| Crystal | Space group | Case | Theory | Remark | Result |
|---|---|---|---|---|---|
| GaAlB2N4 | Cm | (010) surface, 7.1 Å film | PBE | - | electron affinity χ 3.14 eV |
| Ta2WPtSi4 | Pm | - | AM05 | doubtful: it includes the strain energy of another functional's geometry | formation energy from the elements -0.31 eV per atom |
| cobalt monoaluminide | R-3m | neutral Co_{Al}, calculated in a cell of 32 atoms | PBEsol | - | mean outward NN displacement Δr around the defect -0.049 Å; greatest distance moved by any host atom 0.079 Å |
| ordered Cd0.5Zn0.5S | P3m1 | (11-20) facet, 9.8 Å thick film | PBEsol | - | ionization potential (IP) 6.03 eV |
| CuSnO2 | Pm | neutral V_{Sn} (site 2 of 3), calculated in a cell of 24 atoms | LDA | - | mean outward NN displacement Δr around the defect 0.237 Å; greatest distance moved by any host atom 1.276 Å |
| WGeSi | I4mm | (110) facet, 4.6 Å thick film | vdW-DF | doubtful | density of states N(E) averaged over approximately EF ± 0.2 eV 0.868 states/eV per atom |
| Cs2PdPt2Se4 | Fmmm | - | r2SCAN | - | formation energy from the elements -0.86 eV per atom |
| CaGe | Cmcm | (001) surface, 11.8 Å film | LDA | - | surface formation energy 0.90 J m-2 |
| Ag6InSn | P4/mmm | neutral V_{In}, 32-site supercell, all Δμ = 0 relative to the elemental phases | r2SCAN | doubtful: it includes the strain energy of another functional's geometry | defect formation energy 0.71 eV |
| NiPt | - | thin (100)-oriented layer, thickness ≈ 9 Å, indexed as {111} in the underlying cubic cell, Cu substituted for the outermost Pt | r2SCAN | - | density of states N(E) averaged over approximately EF ± 0.2 eV 0.772 states/eV per atom; electron spin polarization in an energy window around EF -56.02 %; largest atomic spin magnetic moment 0.961 Bohr magnetons |
| HfGeN2O | Cc | (010) facet, 6.2 Å thick film | PBE | - | nearest-neighbor distance averaged over all atoms 1.827 Å; film thickness (nucleus to nucleus) 5.693 Å; shortest interatomic distance 1.742 Å |
| NbW2 | I4/mmm | - | PBE | - | length of lattice vector a 3.217 Å; unit-cell parameter c 9.688 Å |